[rev-vdW-DF2] bare Ru(0001), band of the skeletal bend at CH bonded to two C and Ru (mixed with the bend of CH bonded to two C and Ru; skeletal bend at Ru bonded to two C and 9 Ru; the 2nd highest in wavenumber of 3 such; one mode per cell) at the reacting site after the step RuCp2 → Ru(C5H5)* + C5H5*, 1.0 nm² cell (remark: such values missed their lab check in r2SCAN+rVV10; the product may have lower forms): harmonic wavenumber = 744 cm-1
[HSE06 on r2SCAN geometries] amorphous indium-zinc oxide (2:1 In:Zn), O atom (bonded to 4 In; 3.56 Å from the defect) at interstitial H (charge +1; as a hydroxyl; nearest metals Zn at 2.4 Å, Zn at 2.5 Å, In at 2.6 Å, Zn at 2.6 Å and Zn at 3.0 Å) (remark: such values missed their lab check; a learned potential made the glass): ¹⁷O QCC (C_Q) = 5.05 MHz
[RPBE on rescaled r2SCAN geometries] ScAl [Pm-3m], free-standing 1.32 nm diameter [100] nanowire, 24 atoms per repeat, as Al12Sc12, 300 K, current along the wire (remark: not checked against measurements): Sharvin conductance at a Fermi-level offset of -0.2 eV = 8.87 G₀, Sharvin conductance at a Fermi-level offset of -0.1 eV = 7.90 G₀, Sharvin conductance at a Fermi-level offset of +0.1 eV = 8.78 G₀, Sharvin conductance at a Fermi-level offset of +0.2 eV = 7.16 G₀
[transition-state theory on r2SCAN+rVV10] (11-20) face of 4H-SiC terminated by hydrogen, reaction SiH2Cl2(g) + H* → SiH2Cl* + HCl(g) (exchange with a surface group; the molecule's Si atom gives one of its own H atoms to the leaving group, and takes the surface's) at a surface Si atom, A_cell = 1.07 nm² (remark: not checked against measurements; a lower path may exist): base-10 logarithm of the forward reaction rate (s⁻¹ per vacant site) for the gaseous reactant at 1 Torr and 1100 °C = -5.5, base-10 logarithm of the forward reaction rate (s⁻¹ per vacant site) for the gaseous reactant at 1 Torr and 1350 °C = -4.0, base-10 logarithm of the forward reaction rate (s⁻¹ per vacant site) for the gaseous reactant at 1 Torr and 1600 °C = -2.9
[binary-encounter-Bethe (BEB) theory on G0W0 levels//ωB97X-D3(BJ)] gaseous InH(NH2)2, name: diamidohydridoindium (remark: not checked against measurements): E(σ_max) for electron-impact ionization = 77 eV
[r2SCAN] amorphous gallium-zinc oxide (5:1 Ga:Zn), H atom (of a hydroxyl; nearest O at 0.994 and 1.62 Å; its O has Ga at 1.87 Å (which has 5 O), Ga at 1.94 Å (5 O)) at interstitial H (charge +1; as a hydroxyl; nearest metals Ga at 2.4 Å, Ga at 2.4 Å, Ga at 2.6 Å, Zn at 2.7 Å and Zn at 3.1 Å) (remark: such values missed their lab check, which had only other elements; a learned potential made the glass): nuclear quadrupole coupling constant C_Q of ²H = 0.200 MHz, electric field gradient asymmetry parameter = 0.16
[rev-vdW-DF2//r2SCAN+rVV10] HfF4(100) slab, reaction Hf* + 4 F* + 3 Htfac(g) → Hf vacancy + HfF(tfac)3(g) + 3 HF(g) (tfac = trifluoroacetylacetonate) at a top Hf atom (originally bonded to 6 F), 1.52 nm² slab cell (remark: r2SCAN+rVV10 missed its lab check on which materials etch): overall reaction energy per atom removed = 2.56 eV
[rev-vdW-DF2] *CH3CH → *CH2CH + *H on NiAl(100) (Al-terminated): breaking C-H bond distance at the TS = 1.79 Å, absolute value of the transition-state imaginary frequency, frozen slab = 626 cm-1, net Bader charge of the adsorbate at the transition state = -1.58 e, ZPE difference between transition state and initial state = -0.16 eV
[HSE06 on r2SCAN geometries] amorphous oxide with a metal composition of In:Ga:Zn = 1:3:6, O atom (bonded to 1 In, 1 Ga and 2 Zn; to 1 Ga and 2 Zn without the defect; 3.56 Å from the defect) at interstitial H (charge -1; as a hydroxyl; nearest metals Zn at 2.5 Å, Zn at 2.6 Å, In at 2.7 Å, In at 2.8 Å and In at 3.1 Å) (remark: such values missed their lab check; a learned potential made the glass; metals trap two of the electrons, and in HSE06 such forms are almost never as stable as charge +1): ¹⁷O QCC (C_Q) = 3.05 MHz
[r2SCAN+rVV10] (101) surface of α-cristobalite SiO2 with 4.9 Q³ silanols/nm², band of the Si-O stretch of OH bonded to Si (mixed with the motion of the slab's own bonds; bend of OH bonded to Si; the higher in wavenumber of 2 such; one mode per cell) at the reacting site before the step B-O-H* + Hf(NMe2)4 → B-O-Hf(NMe2)3* + HNMe2 (earlier: BCl3 binds at O-H and loses Cl as HCl, then H2O replaces the grafted group's Cl with OH, releasing HCl (twice)), 1.6 nm² per periodic cell (remark: such values missed their lab check in r2SCAN+rVV10): harmonic wavenumber = 1007 cm-1, harmonic wavenumber after deuteration (H → D) = 973 cm-1
[r2SCAN] TiB2 (titanium diboride) [#191], C interstitial, a further low-energy site, C surrounded by 2 B and 3 Ti, offset 1.61 Å from the closest undisplaced B position: shortest carbon-boron distance = 1.58 Å, shortest carbon-titanium distance = 1.91 Å
[DD-RSH-CAM] rhombohedral lanthanum aluminate, substitutional Ru impurity at the La site (remark: less sure for a partly filled d or f shell; r2SCAN misplaces the host's 4f levels; the host's gap may be too wide): ε(3+/1+) − E_v = 1.47 eV, E_c − ε(3+/1+) = 4.95 eV, ε(1+/0) − E_v = 2.14 eV, E_c − ε(1+/0) = 4.28 eV, ε(0/1−) − E_v = 3.36 eV, E_c − ε(0/1−) = 3.06 eV
[PW6B95-D3(BJ)//ωB97X-D3(BJ)] gas-phase conversion of MoO2I2 to MoO2(SiCl3)I via silylation by SiHCl3 with release of HI (remark: not checked against measurements; a species has a lower, rearranged form): enthalpy change of the reaction at 298 K = 117.6 kJ/mol
[HSE06] CaF2 [Fm-3m], Ag migration by the interstitial mechanism, path: the lowest for long-range travel, charge 0 (remark: not checked against measurements): E_m = 0.97 eV, pressure derivative of the migration barrier, dE_m/dP = 1.1 Å³
[binary-encounter-Bethe (BEB) theory on G0W0 levels//ωB97X-D3(BJ)] gaseous ZrCl2(NEtMe), name: dichloro(ethylmethylamido)zirconium (remark: not checked against measurements): total ionisation cross section σ_ion for 8 eV electrons = 0.160 Å², total ionisation cross section σ_ion for 10 eV electrons = 0.578 Å², total ionisation cross section σ_ion for 12 eV electrons = 1.31 Å², total ionisation cross section σ_ion for 15 eV electrons = 4.23 Å², total ionisation cross section σ_ion for 20 eV electrons = 9.53 Å², total ionisation cross section σ_ion for 30 eV electrons = 16.7 Å²
[r2SCAN] ordered Hf0.5Zr0.5O2 [#7], vacant O site adjacent to a substitutional Sc impurity at the Hf site, 2Hf+1Zr-coordinated O site (mean 2.11 Å), net spin polarization 1 μB in the 0 charge state and 0 μB in the -1 charge state, -1 state taken in its metastable configuration (remark: such values missed their lab check): Franck–Condon relaxation energy in charge state 0 after a vertical transition from charge state -1 = 0.82 eV, Huang–Rhys factor for lattice relaxation after the charge-state change -1 → 0, evaluated in charge state 0 = 21, ħω_eff, charge state q = 0, along the 0/-1 configuration coordinate = 31 meV, Franck–Condon relaxation energy in charge state -1 after a vertical transition from charge state 0 = 0.73 eV, Huang–Rhys factor for lattice relaxation after the charge-state change 0 → -1, evaluated in charge state -1 = 19, ħω_eff, charge state q = -1, along the 0/-1 configuration coordinate = 29 meV